{"compound": "cubic yttrium sesquioxide", "space_group": "Ia-3", "system": "complex formed by Hf on the Y site and Al on the Y site (Hf_Y–Al_Y), charge 0, spin 1/2, on the Y site with 6 O at a mean 2.28 Å and the Y site with 6 O at a mean 2.28 Å, about C1 symmetry, nucleus: Y with 6 O at 2.24 to 2.52 Å, with the most spin", "method": "HSE06 hybrid DFT", "remark": "hardly checked against measurements for such a metal; the orbital term is left out, and may be large; the isotropic part lacks core polarization", "⁸⁹Y HFC principal value (smallest in magnitude) [MHz]": -58.1, "⁸⁹Y HFC principal value (middle in magnitude) [MHz]": -58.8, "largest-magnitude principal value of the ⁸⁹Y hyperfine tensor [MHz]": -64.8}
{"compound": "zircon-type hafnium(IV) silicate", "system": "complex formed by Y on the Hf site and Al on the Si site (Y_Hf–Al_Si), charge -1, spin 1/2, about Cs symmetry, nucleus: Y with 8 O at 2.17 to 2.40 Å, part of the defect, 2.28 Å from the atom with the most spin", "method": "HSE06 hybrid DFT", "remark": "the isotropic part lacks core polarization", "⁸⁹Y HFC principal value (smallest in magnitude) [MHz]": 4.28, "⁸⁹Y HFC principal value (middle in magnitude) [MHz]": 4.47, "largest-magnitude principal value of the ⁸⁹Y hyperfine tensor [MHz]": 5.05}
{"compound": "HfZrO4", "space_group": "Pc", "system": "Ta on Hf's site next to Y on Hf's site, polar orthorhombic phase, Hf and Zr in alternate (001) planes, charge +1, spin 1/2, about C1 symmetry, nucleus: Y with 7 O at 2.15 to 2.42 Å, part of the defect, 4.64 Å from the atom with the most spin", "method": "HSE06 hybrid DFT", "remark": "a lower, rearranged state exists; the isotropic part lacks core polarization", "⁸⁹Y HFC principal value (smallest in magnitude) [MHz]": -1.28, "⁸⁹Y HFC principal value (middle in magnitude) [MHz]": -1.31, "largest-magnitude principal value of the ⁸⁹Y hyperfine tensor [MHz]": -6.21}
{"compound": "α-Al2O3", "space_group": "R-3c", "system": "Si on Al's site next to Y on Al's site, charge 0, spin 1/2, about C3 symmetry, nucleus: Y with 6 O at 2.14 to 2.17 Å, part of the defect, 2.78 Å from the atom with the most spin", "method": "HSE06 hybrid DFT", "remark": "this charge is never the stable one; the isotropic part lacks core polarization", "⁸⁹Y HFC principal value (smallest in magnitude) [MHz]": -1.46, "⁸⁹Y HFC principal value (middle in magnitude) [MHz]": -1.46, "largest-magnitude principal value of the ⁸⁹Y hyperfine tensor [MHz]": -5.45}